Computed values

An ordered monolayer of the thiol C7H8S (R-SH → RS* + ½ H2, R = benzyl) on bare Ag(111) (4.63 molecules per nm², 2 per cell) was studied in optB88-vdW on rev-vdW-DF2 geometries (remark: this kind of calculation missed its lab check; without the metal adatoms that real thiolates bind; such changes were mostly too negative; noisy by about 0.05 eV), where its Φ_coated − Φ_uncoated equals -0.65 eV.
the reaction Mo(CO)6(gas) + 8 SiHCl3(gas) ⟶ MoSi2(solid) + 6 SiCl4(gas) + 6 CO(gas) + 4 H2(gas) was studied in CCSD(T) with measured sublimation enthalpies and rev-vdW-DF2's formation energy of the solid, where its reaction enthalpy at 298 K equals 0.90 eV.
Within r2SCAN-D4//ωB97X-D3(BJ), the gas-phase dissociative electron attachment e⁻ + MnEt(CO)5 → Mn(CO)5 + C2H5⁻ (remark: not checked against measurements) is found to have a thermochemical onset at 0 K of 2.01 eV.
Si-Si bond cleavage in SiH(NH2)2-SiH3 by HF in aqueous solution (Si-rich SiN_x cluster model) (microsolvated by 3 extra waters, 1 mol/L etchant, associative route) was studied in DLPNO-CCSD(T)/CBS//B3LYP-D4 plus ωB97M-V/SMD solvation (remark: this method missed its lab check), where its Gibbs energy of the fourth transition state relative to the separated reactants (Si-Si breaks, 25 °C) equals -13.6 kJ/mol, its free energy of intermediate INT4 relative to the separated reactants, cleaved bond and new group on the reacting centre, 25 °C equals -43.5 kJ mol⁻¹, its ΔG‡ of TS5 measured from the separated reactants (H-transfer step, 25 °C) equals -38.1 kJ mol⁻¹ and its ΔG of the product complex vs. separated reactants (25 °C) equals -175.7 kJ mol⁻¹.
Within RPBE//rev-vdW-DF2, SiH3CH3(ads) on Mo3Si(110) (Si-term., 3.7 N(CH3)2/nm² preadsorbed) (supercell area of 1.35 nm²) (remark: the same calculation in rev-vdW-DF2 missed its lab check on clean surfaces; the layer rearranges into a higher form than its reference, and a lower one may exist; the search may have missed a lower arrangement of the layer) is found to have an energy of adsorption (negative = exothermic) of -0.37 eV and a change in adsorption energy relative to the clean surface (positive = weaker binding) of 0.38 eV.
Interstitial vanadium diffusion in dimolybdenum nitride (space group I41/amd, #141) was studied in RPBE on r2SCAN geometries (remark: not checked against measurements; the host's order may not be its lowest; the perfect host can distort, which makes this less sure; too small to resolve in some methods), where its energy barrier for migration parallel to [010] equals 0.09 eV and its migration energy for three-dimensional diffusion equals 0.46 eV.
Vacancy-mediated migration of Mo in rhodium aluminide (space group Pm-3m, #221) (occupying the Rh lattice site, associated with a missing Rh atom) was studied in DFT-r2SCAN (remark: not checked against measurements), where its binding energy of the solute–vacancy pair (positive values mean binding) equals -0.06 eV.
Within PBEsol on rescaled r2SCAN geometries, a free-standing 0.65 nm thick (11-20) film of MoP (space group P-6m2) (4 atomic layers, with 5.6 F atoms/nm² adsorbed in an ordered layer on the top face, 300 K, current along [0001]) (remark: not checked against measurements) is found to have a G_ball/W (ΔEF = -0.2 eV) of 7.48 G₀/nm, a G_ball/W (ΔEF = -0.1 eV) of 7.89 G₀/nm, a G_ball/W (ΔEF = +0.1 eV) of 4.10 G₀/nm and a G_ball/W (ΔEF = +0.2 eV) of 4.95 G₀/nm.
the third transition state in the aqueous cleavage of the Si-Ge bond of Si(GeH3)3-GeH3 (a cluster model of SiGe) by F⁻ with NH4⁺ (3 further explicit waters, etchant at 1 mol/L, its parts already together, associative path; at this point: 2 H transfers) was studied in ωB97M-V/SMD//B3LYP-D4, where its q_IAO(central Si) equals 0.66 e and its IAO charge on the leaving Ge equals -0.06 e.
a shorted capacitor of polar (Pca21) ZrO2 (001) between W(110) electrodes (8 cation planes thick, bcc W strained to fit the film, abrupt single-domain model, polarization counted from cubic fluorite, with 1/2 F added for each outermost cation at its top interface) was studied in RPBE on r2SCAN+rVV10 geometries (remark: not checked against measurements; such voltages were far off in lab checks, mostly with the wrong sign), where its built-in bias Vbi (TE minus BE electron barrier, D = 0) equals -0.18 V.
Within DFT-r2SCAN, a Zn atom (bonded to 4 O at 1.93 to 2.09 Å) in amorphous In-Zn oxide (In:Zn = 1:2) (defect-free, quenched sample 3) (remark: such values missed their lab check; a learned potential made the glass) is found to have a QCC C_Q for Zn-67 of -12.7 MHz and an EFG tensor asymmetry of 0.40.
SiH3Cl* → SiH2Cl* + H*, Ni/Si-terminated NiSi(111), 1.9 Me-amd nm⁻² precoverage (1.54 nm² cell, Me-amd: N,N'-dimethylacetamidinate) was studied in rev-vdW-DF2 (remark: this method missed its lab check on clean surfaces' barriers; an adsorbed state may be short-lived; the layer rearranges into a higher form than its reference, and a lower one may exist; the search may have missed a lower arrangement of the layer; the barrier may be too low, as DFT didn't follow the whole path; getting through the layer probably has a higher barrier), where its activation energy (Ea) relative to the adsorbed reactant state equals 0.14 eV.
fcc Cu Σ3(112)[1-10] symmetrical tilt grain boundary with Re solute (0.63 nm² per solute atom) was studied in RPBE (remark: the same calculation in r2SCAN missed its lab check), where its impurity segregation energy from substitutional solution in bulk copper, energetically most favourable site (negative if bound) equals -0.08 eV.
Within optB86b-vdW on r2SCAN geometries, a Rh_Ni center in Al3Ni2 (space group P-3m1, #164) (remark: not checked against measurements) is found to have a solution energy of Rh relative to bulk Rh and bulk Ni of -0.43 eV.
Within HSE06 on r2SCAN geometries, an O atom (bonded to 3 In and 1 Ga at 1.80 to 2.52 Å) in InGaZnO4 quenched into the amorphous state at 3 K ps⁻¹ (pristine, quenched model 6) (remark: such values missed their lab check; a learned potential made the glass; the sign means little, as η is near 1) is found to have a NQCC C_Q for ¹⁷O of -2.40 MHz.
Within optB88-vdW//rev-vdW-DF2, the reaction SiH2I* → SiH2* + I* on Sc/Si-terminated ScSi(010) (axes c < a < b) (remark: not checked against measurements; a bond is so stretched that an adsorbate may be little more than its pieces) is found to have an energy of reaction with all species adsorbed separately of -0.74 eV.
Within DD-PBE0, an O vacancy holding one H in amorphous In-W-Zn oxide (In:W:Zn = 3:1:2) (Fermi level at the conduction band minimum, against ½O2 and ½H2) (remark: a learned potential made the glass; not checked against measurements; single trapped electrons weren't searched, and may be lower in hybrids; at some sites another trap is over 1 eV lower) is found to have a root-mean-square deviation of the formation energy from its site average, charge -1 of 0.69 eV.
Within PBE0-D3(BJ)/SMD//B3LYP-D4, the aqueous cleavage of the Si-Si bond of SiH(OSiH3)2-SiH3 (a cluster model of silicon's native oxide) by water (helped by NH3) (microsolvated by 3 extra waters, 1 mol/L etchant, associative route) (remark: this method missed its lab check; the change with temperature is unreliable) is found to have a log10 of the per-bond transition state theory rate in s⁻¹ at 80 °C in 1 M etchant of 3.7.
Within PW6B95-D3(BJ)//ωB97X-D3(BJ), the gas-phase ligand exchange PtCl2(CO)2 + Ga(CH3)3 → Pt(CH3)Cl(CO)2 + Ga(CH3)2Cl (remark: not checked against measurements) is found to have a H(products) − H(reactants) at 298 K of -86.4 kJ mol⁻¹.
a near-interface V_Ga at Al2O3/In0.5Ga0.5As(110) (1.0 Å into the In0.5Ga0.5As from interface 1, the upper (110) face of In0.5Ga0.5As against Al2O3, at a site bonded to 3 As + 1 O, Fermi level at the VBM of In0.5Ga0.5As, against α-Ga) was studied in HISS (remark: one site in one model; includes a wider rearrangement of the stack; the carrier is trapped on other atoms nearby; a hybrid's energy for a metal is a doubtful reference; not checked against measurements), where its formation energy of the defect with charge q = -2 equals 3.92 eV.
Within rev-vdW-DF2, a single Re adatom on Si(100)-(2×1):H (1 H per Si dimer atom) (incl. any reaction with the surface) (remark: the same calculation in r2SCAN+rVV10 missed its lab check; an atom lies within the surface; it reacts with the surface, and a lower structure may well be missing) is found to have a binding energy relative to the free atom (positive = bound) of 5.05 eV.
An ordered monolayer of the carboxylic acid C7HF5O2 (R-COOH → RCOO* + ½ H2, R = pentafluorophenyl) on clean W(110) (2.83 molecules per square nanometre, with 1 in the computational cell) was studied in BEEF-vdW on rev-vdW-DF2 geometries (remark: this kind of calculation missed its lab check; such changes were mostly too negative; a carboxylate has bent over, and binds through its carbon too), where its Φ_coated − Φ_uncoated equals 0.22 eV.
a Si dangling bond with three N back-bonds plus an added F atom near the interface between Si3N4 and the polar faces of Al0.25Ga0.75N (1.0 Å inside the a-Si3N4 layer, measured from interface 2 with the N-face (000-1) of Al0.25Ga0.75N) was studied in DFT-HSE06 (remark: one site in one model; shallow levels aren't counted; a lower structure may be missing; the carrier is trapped on other atoms nearby), where its stable charge state at the VBM of Al0.25Ga0.75N equals 2 e and its equilibrium charge state with EF at the conduction band edge of Al0.25Ga0.75N equals 0.00 e.
Within DFT-HSE06, oxygen vacancy near the SiO2/Si(001) interface (distance to interface 2 = 3.1 Å, in a-SiO2, Si coordination number 2) (remark: one site in one model; one charge is only metastable; the carrier is trapped on other atoms nearby; its rebonding leaves an atom further out short of a bond; the defect moves or rebonds away from this site; this method missed its lab check; includes rebonding) is found to have an unrelaxed charge transition level (+1 → 0, initial-state geometry) with respect to the valence band top of Si of 0.73 eV, an ionic relaxation energy in charge state 0 after a vertical transition from charge state +1 of 1.97 eV and an offset ΔQ of the potential energy minima in the configuration coordinate diagram, +1/0 of 9.0 amu^½ Å.
Within r2SCAN+rVV10, wurtzite AlN co-doped with Mg (16.7% of cation sites) and Zr (16.7% of cation sites) ((0001) epitaxial film, biaxial strain of -3%, alloy modelled by one Al32Mg8Zr8N48 SQS, spatially uniform P reversal passing through hexagonal BN-like layers) (remark: this method missed its lab check; real films switch at far lower fields) is found to have an Ec,int from the path's maximum slope, forward direction of 37.7 MV/cm and an intrinsic coercive field for backward switching, from the steepest slope of the energy path of 37.0 MV/cm.
Within PBEsol ΔSCF on HSE06 geometries, an N atom (bonded to 3 Si at 1.76 to 1.78 Å; 2.4 Å from the defect's centre; 0.2 Å into the Si from the interface) at an O vacancy (charge 0; 0.5 Å into the amorphous Si2N2O from the interface) in a stack of Si2N2O on (001) silicon (remark: atoms' shifts narrowly missed their lab check; one small model of the interface) is found to have a N 1s core-level shift relative to the same atom in the defect-free structure of 0.16 eV, an initial-state N 1s binding energy shift relative to the same atom in the defect-free structure of 0.24 eV and a screening part of the defect-induced N 1s core-level shift (same atom, with vs. without the defect) of -0.08 eV.
Within LAK ΔSCF on r2SCAN geometries, an O atom (neighbours In at 2.06 Å (which has 6 O), In at 2.08 Å (5 O), In at 2.14 Å (6 O); 3.62 Å from the defect) at an O vacancy (charge 0; the missing O was bonded to 4 Zn; nearest metals Zn at 1.5 Å, Zn at 1.6 Å, Zn at 1.7 Å, Zn at 2.9 Å and Zn at 3.2 Å) in amorphous indium gallium zinc oxide with an atomic ratio of In:Ga:Zn = 5:1:6 (remark: not checked against measurements; a learned potential made the glass) is found to have an oxygen 1s core-level binding energy minus its mean value in the film without defects of -0.31 eV.
As on Ga's site in Ga3AlP4 (space group P-43m) (an ordered alloy) was studied in DD-RSH-CAM (remark: this charge state isn't settled), where its nearest-neighbour As–P distance, charge state -1 equals 2.42 Å and its off-centre displacement of the As atom at charge -1 equals 0.19 Å.
A vanadium-on-B substitution in c-boron nitride (total magnetic moment 1 μB for q = +1 and 2 μB for q = 0) was studied in DFT-HSE06 (remark: such values missed their lab check), where its emission linewidth at 0 K for electron capture by the +1 charge state equals 0.61 eV and its 0 K emission peak width (FWHM) for capture of a VBM hole by the 0 charge state equals 0.58 eV.
Within r2SCAN+rVV10, the etch step (*Ge)2(*GeH)Ge(SH) + HF(g) → (*Ge)2(*GeH)GeF + H2S(g) (HF replacing SH) on Ge(100)-(2×1), with one SH and one H on each dimer, and every SH on the same side of the row (at the Ge that starts bonded to S at 2.27, Ge at 2.45, Ge at 2.46 and Ge at 2.51 Å, whose 2.27 Å bond breaks, 1.28 nm² cell) is found to have a length of the new germanium–fluorine bond in the reaction product of 1.77 Å.
Within harmonic transition-state theory on r2SCAN+rVV10//rev-vdW-DF2, TiBr4(ads) → TiBr3(ads) + Br(ads) on Al-terminated Al3Ti(110), CH3-precovered at 7.1 nm⁻² (supercell area of 1.4 nm²) (remark: the same calculation in rev-vdW-DF2 missed its lab check on clean surfaces' barriers; an adsorbed state may be short-lived; the layer has a lower arrangement that the search missed; the search may have missed a lower arrangement of the layer; the layer is metastable; getting through the layer probably has a higher barrier; may be too fast, as any rise to the separated fragments isn't counted) is found to have a log₁₀ of the forward rate constant kf (s⁻¹) at 200 °C of 0.9, a log₁₀ of the forward rate constant kf (s⁻¹) at 300 °C of 2.7 and a log₁₀ of the forward rate constant kf (s⁻¹) at 400 °C of 4.0.
The (Sn_Hf–Cu_i) defect complex in monoclinic hafnium dioxide (space group P21/c, #14) (charge 0, spin 1/2, about C1 symmetry, nucleus: O with 2 Hf at 2.02 to 2.12 Å and 1 Sn at 2.17 Å, 2.17 Å from the atom with the most spin) was studied in DFT-HSE06 (remark: this charge is never the stable one), where its Np↑ − Np↓ in the atom's PAW sphere equals 0.065 electrons.